Calculated properties

1. NaO2 (Immm): r²SCAN+rVV10 B0 39 GPa
2. ZnGeTeO6 (P4_2nm): r2SCAN meta-GGA B0 206 GPa